According to ωB97M-V//ωB97X-D3(BJ), the gas-phase dissociation TeMe(SH)⁻ → TeMe⁻ + SH (remark: not checked against measurements) has a dissociation energy D_0 of 1.37 eV.
At the ωB97X-D3(BJ) level, the gas-phase adduct of ScBr3 with N2H4 preceding protonolysis to Sc(NH2NH)Br2 and HBr (in the singlet electronic state) shows a ΔS(298 K, 1 bar) relative to separated reactants of -147.9 J/(mol K) and a Hirshfeld charge of the first reactant fragment of -0.44 e.
According to r²SCAN+rVV10 on rescaled rev-vdW-DF2 geometries, Al/Ru-terminated RuAl(110) with one Ru atom 4.2 Å below the surface replaced by Cl (remark: the same calculation in rev-vdW-DF2 missed its lab check on pure metals; the slab may have a lower magnetic state) has a substitution energy ΔE_sub (Cl source: HCl gas minus 0.5 H2, Ru sink: solid Ru) of 3.56 eV.
At the DFT (LDA) level, rutile TiO2 with 1 Te for Ti in 8 formula units (stress-free, space group C2/m, the ideal rutile cell's axes a ≤ b) (remark: the same calculation in PBEsol on the r2SCAN+rVV10 structure missed its lab check; the gap is narrow, which makes responses unsure) shows an electronic dielectric constant along a of 8.48, a clamped-ion permittivity along the b axis of 8.48 and a c-axis electronic dielectric constant of 10.66.
At the r²SCAN+rVV10//rev-vdW-DF2 level, H2O adsorbed on Ru(10-11) (remark: the same calculation in rev-vdW-DF2 missed its lab check) shows a binding energy to the surface (negative if bound) of -0.78 eV.
According to r²SCAN+rVV10, an unsupported (010) nanosheet comprising 6 cationic layers of m-HfO2 (P21/c) (clean surface) (remark: not checked against measurements) has a mean cation–anion bond length in cation layer 1 (numbered from the surface, average of the two faces) of 2.078 Å, a mean cation–anion bond length in cation layer 2 (numbered from the surface, average of the two faces) of 2.128 Å and a mean cation–anion bond length in cation layer 3 (numbered from the surface, average of the two faces) of 2.118 Å.
According to r²SCAN+rVV10, a C atom (in C3H9Si; bonded to 3 H and Si; one of 3 alike) of the adsorbed product of the step O-H* + SiMe3(NMe2) → O-SiMe3* + HNMe2 on hydroxylated α-Al2O3(1-102), with 4.1 terminal OH and 4.1 bridging OH per nm² (coverage 0.82 per nm²) (remark: the product may have lower forms) has a C-H bond distance of 1.09 Å, a C-Si bond distance of 1.87 Å and a height relative to the topmost heavy atom of the surface before adsorption of 2.1 Å.
According to rev-vdW-DF2, a 6-atom Ir cluster on bare β-Si3N4(0001) (unreacted with the surface) (remark: the same calculation in r2SCAN+rVV10 missed its lab check; the surface is metastable, as it has a lower form) has an energy of the heaped or upright form less the flat-lying form of 0.01 eV.
According to harmonic transition-state theory on optB88-vdW//rev-vdW-DF2, the decomposition of surface-bound Mo(C2H5)F to surface-bound Mo(C2H5) and fluorine adatom on Mo(110) (remark: the same calculation in rev-vdW-DF2 missed its lab check on barriers) has a lg(k_fwd/s⁻¹) at 200 °C of 5.6, a lg(k_fwd/s⁻¹) at 300 °C of 6.8, a lg(k_fwd/s⁻¹) at 400 °C of 7.7 and a log10 of the reverse rate constant in s⁻¹ at 300 °C, per site at unit coverages of 11.2.
At the r²SCAN+rVV10//rev-vdW-DF2 level, Al(C2H5)3* + CuI* → Al(C2H5)3I* + Cu* on θ-CuAl2(001) (Al termination) (remark: the same calculation in rev-vdW-DF2 missed its lab check; the surface itself rearranges; further bonds break past the saddle) shows a barrier height from the separately adsorbed reactants of 0.35 eV.
According to r²SCAN+rVV10, free-standing defect-free graphene with one Au adatom, at 2% biaxial tensile strain (remark: not checked against measurements) has a permeation barrier across the sheet, referenced to the landing site of 10.31 eV.
At the DFT-HSE06 level, interstitial H atom in the vicinity of the a-Al2O3/a-InGa3Zn2O8 interface (d = 0.6 Å from interface 1 into a-InGa3Zn2O8, bonding: 1 O (q = +1), 1 Zn (q = -1)) (remark: one site in one model; one charge is only metastable; the glass itself may hold the carrier; its depth differs with its charge; this method missed its lab check; includes rebonding) shows a ΔQ between the relaxed geometries of charge states +1 and -1 of 8.1 amu^½ Å.
According to DFT-r2SCAN, antipolar Hf0.5Zr0.5O2 (orthorhombic, Pbca, No. 61) with cation-site occupancies of 6.25% Y and 6.25% Sc and a compensating O-site vacancy fraction of 3.12% (no applied stress, one SQS realization with cell contents Hf14Zr14Y2Sc2O62) (remark: not checked against measurements; the polar phase is strongly distorted) has a total energy difference with respect to the polar Pca2_1 polymorph of 0.7 meV per formula unit.
According to optB88-vdW//rev-vdW-DF2, the reaction CH3N(C)CHCH(O)N(CH)CH3* → CH3N(C)CH(O)CHN(C)CH3* + H* on Co(0001) (remark: the same calculation in rev-vdW-DF2 missed its lab check) has an ETS − EIS, with the adsorbed reactant as initial state of 0.19 eV.
At the rev-vdW-DF2 level, chlorine replacing one silicon atom 0.5 Å beneath the C54-phase TiSi2(131) surface terminated by silicon and titanium (shortest axis a, longest axis c, chlorine relaxes out of the lattice site) (remark: metastable, as the impurity lies lower away from the site) shows a height h of Cl above the top atoms of the bare surface of 1.02 Å, a distance of Cl from the ideal lattice position of 1.81 Å, a distance between Cl and the closest Ti atom of 2.56 Å, a distance between Cl and the closest Si atom of 2.74 Å, an AIM atomic charge q_Cl of -0.69 e and a greatest distance moved by a host atom of 1.18 Å.
According to a collision-limit estimate on ωB97M(2)//PBE0-D3(BJ), the gas-phase reaction Fe(C2H4)(CO)4 → Fe(C2H4)(CO)3 + CO (remark: not checked against measurements; far from the other functionals; a ground state's spin is unsure) has a log10 of the upper limit to the high-pressure-limit rate constant (s⁻¹) at 200 °C of -8.6, a log10 of the upper limit to the high-pressure-limit rate constant (s⁻¹) at 300 °C of -3.7 and a log10 of the upper limit to the high-pressure-limit rate constant (s⁻¹) at 400 °C of -0.2.
According to scalar-relativistic LDA, an isolated pair of neutral He and Zn atoms (lowest electronic state found, relative to the separate atoms) (remark: not checked against measurements) has an interaction energy at a separation of 1.2 Å of 5.286 eV, an interaction energy at a separation of 1.3 Å of 3.708 eV, an interaction energy at a separation of 1.4 Å of 2.672 eV, an interaction energy at a separation of 1.5 Å of 1.964 eV, an interaction energy at a separation of 1.6 Å of 1.461 eV and an interaction energy at a separation of 1.8 Å of 0.818 eV.
According to ωB97M-V//ωB97X-D3(BJ), gaseous ZnMeI (name: iodo(methyl)zinc) (remark: not checked against measurements) has an AIE of 9.27 eV and an electron affinity E(optimized neutral) − E(optimized anion) of 0.37 eV.
According to PBEsol + Boltzmann transport with a constant mean free path, CaCdSn (space group P-62m) (DFT-r2SCAN optimised crystal structure) (remark: the same calculation in r2SCAN missed its lab check; the mean Hall coefficient's sign depends on the scattering that is assumed) has an apparent carrier density 1/(e·abs(⟨RH⟩)) at 295 K of 0.282 ×10²² cm⁻³ and a μ_Hall/ℓ (T = 295 K, MFP ℓ in nm) of 3.34 cm²/Vs.
At the DFT-r2SCAN level, off-center O_Ru in Ru2Si (space group Pnma) (Ru 4c site with nearest-neighbor Si at 2.44 Å) (remark: not checked against measurements) shows a formation energy above that of the most favorable O site, at the Ru-rich extreme where the formation energy of a native defect falls to zero of 0.86 eV, a formation energy above that of the most favorable O site, at the Si-rich extreme where the formation energy of a native defect falls to zero of 0.27 eV and a ΔEf relative to the most stable O site (midpoint chemical potentials) of 0.51 eV.
According to rev-vdW-DF2, Co(iPr-amd) adsorbed on Al/Co-terminated CoAl(110) (iPr-amd: N,N'-diisopropylacetamidinate) (remark: the program warned about an electronic state) has a q_Bader(ads) of -0.77 e, a work function change upon adsorption at one adsorbate per 1.6 nm² of -1.19 eV and a highest adsorbate normal-mode frequency (harmonic approximation) of 3060 cm^-1.
At the ωB97M-V/SMD//B3LYP-D4 level, the aqueous cleavage of the Si-N bond of Si(NHSiH3)2(NH2)-NHSiH3 (a cluster model of silicon nitride) by F⁻ (3 further explicit waters, etchant at 1 mol/L, associative path) (remark: this method missed its lab check; ωB97M-V's Si-N barriers are far below those from measured etch rates) shows a Gibbs free energy barrier at 25 °C (largest rise from the reactants or any preceding minimum) of 77.3 kJ mol⁻¹, a log10 of the Eyring rate constant per bond (s⁻¹) at 25 °C and 1 M etchant of -0.7 and a log_10 of the second-order transition-state theory rate constant per bond in M⁻¹ s⁻¹ (25 °C, dilute limit) of -0.7.
At the HSE06 on r²SCAN+rVV10 geometries level, the 180° wall between polar domains on the (10-10) plane of wurtzite Al0.833Mg0.083Ti0.083N (zigzag IDB* wall, 1 random configuration, cell size 216 sites) (remark: not checked against measurements; the path didn't fully converge) shows an average domain wall migration barrier per unit area for a one-step advance of a flat wall of 379 mJ/m².
At the r²SCAN+rVV10 level, SiH3(NMe2) adsorbed on hydroxylated monoclinic ZrO2(-111), with 4.5 bridging OH per nm² (intact molecule, surface coverage 0.75 nm^-2) (remark: not checked against measurements; a bond of the surface opens) shows a ΔE_ads (negative means binding) of -1.89 eV.
According to B2GP-PLYP-D3(BJ)//ωB97X-D3(BJ), the gas-phase dissociative ionization e⁻ + SnF4(OH2) → SnF4⁺ + H2O + 2 e⁻ (remark: not checked against measurements) has a thermochemical onset at 0 K of 14.93 eV.
At the DFT-r2SCAN level, an unsupported (110) film with a thickness of 0.68 nm, made of MoSi2 (space group I4/mmm) (thickness of 3 atomic planes) (remark: not checked against measurements) shows an energy per atom relative to the bulk crystal at 0 K of 0.559 eV atom⁻¹ and an excess energy normalized by the nominal surface area at 0 K of 2.28 J m⁻².
According to HSE06 on r²SCAN+rVV10 geometries, Y-doped polar orthorhombic ZrO2 (Pca2₁) with Y on 12.5% of cation sites, compensating vacancies on 3.12% of O sites, and the dopants filling adjacent cation planes normal to b in turn (fully relaxed Zr28Y4O62 supercell) (remark: not checked against measurements; the polar phase is strongly distorted) has a calculated electronic band gap (counting any defect levels) of 5.36 eV.
At the DFT-r2SCAN level, cleavage along a (111) plane decorated with H interstitials in Cu (space group Fm-3m) (9.04 H atoms/nm² (1 per 2 primitive surface cells), charge-neutral supercell, cleaved between atomic layers 2.06 Å apart) shows a decohesion energy without relaxation at a separation of 0.25 Å beyond the equilibrium interplanar spacing of 0.232 J m⁻², a decohesion energy without relaxation at a separation of 0.45 Å beyond the equilibrium interplanar spacing of 0.564 J m⁻², a decohesion energy without relaxation at a separation of 0.65 Å beyond the equilibrium interplanar spacing of 0.900 J m⁻², a decohesion energy without relaxation at a separation of 0.9 Å beyond the equilibrium interplanar spacing of 1.261 J m⁻², a decohesion energy without relaxation at a separation of 1.4 Å beyond the equilibrium interplanar spacing of 1.749 J m⁻² and a decohesion energy without relaxation at a separation of 2.2 Å beyond the equilibrium interplanar spacing of 2.102 J m⁻².
At the dielectric-dependent r²SCAN hybrid on r²SCAN geometries level, substitutional C on the Ga site at the As-core 30° Shockley partial in AsGa (space group F-43m) (Burgers vector 1/6⟨112⟩, line along ⟨110⟩, glide plane (111), core structure: glide set, with its core atoms paired along the line, one defect per 16.0 Å of line) (remark: the same calculation in r2SCAN missed its lab check in Si) shows a binding energy to the dislocation (positive = attractive) for a mid-gap Fermi level, charge state 0 at the core and +1 in the bulk of 0.61 eV.
According to r²SCAN-D4/SMD//B3LYP-D4, the aqueous cleavage of the Si-O bond of SiF3-OSi(OH)F2 (a cluster model of SiO2) by H3PO4 (3 further explicit waters, etchant at 1 mol/L, an alternative to the lowest path found, associative path) (remark: this method missed its lab check; the vibrations don't confirm a saddle) has a Gibbs free energy barrier at 25 °C (largest rise from the reactants or any preceding minimum) of 60.7 kJ mol⁻¹.
At the HISS + one-dimensional multiphonon theory with HSE06 coupling level, V_Si in 4H-CSi (at a hexagonal (h) Si lattice site, total spin moment 2 μB in the 0 charge state and 3 μB in the -1 charge state, a metastable rather than ground state in the 0 charge state) (remark: may be a broken-symmetry spin state; other routes probably dominate; such values missed their lab check badly, and real capture can be far faster) shows a direct multiphonon hole capture cross-section at 300 K, charge state -1 of 1.3e-22 cm².
At the r²SCAN+rVV10//rev-vdW-DF2 level, atomic Al adsorbed on Al/Ni-terminated NiAl(110) precovered with 3.2 I per nm² (surface cell area 0.94 nm²) (remark: the same calculation in rev-vdW-DF2 missed its lab check on clean surfaces) shows a ΔE_form vs. Al(s) of 0.21 eV and a change in E_ads with respect to the pristine surface (positive = less strongly bound) of -0.06 eV.